## CuAu-I AlAs<sub>2</sub>Ga, -3% uniaxial strain along [100]
MACE-MPA-0 (machine-learned potential) results
volume: 23.3 Å³/atom